Compound  Space group  System  Functional  Remark  Result
ordered Ga₀.₂₅Al₀.₇₅P  P-43m  substitutional Mg on the Al site (Mg_Al), an ordered alloy  DD-RSH-CAM  -  distance from the Mg atom to its nearest neighbour, P (charge 0) 2.45 Å; displacement of the Mg atom from the lattice site (charge 0) 0.03 Å
ordered In₀.₂₅Al₀.₇₅P  P-43m  substitutional Mg on the In site (Mg_In), an ordered alloy  DD-RSH-CAM  this charge state isn't settled  distance from the Mg atom to its nearest neighbour, P (charge 0) 2.47 Å; displacement of the Mg atom from the lattice site (charge 0) 0.02 Å; distance from the Mg atom to its nearest neighbour, P (charge -1) 2.49 Å; displacement of the Mg atom from the lattice site (charge -1) 0.00 Å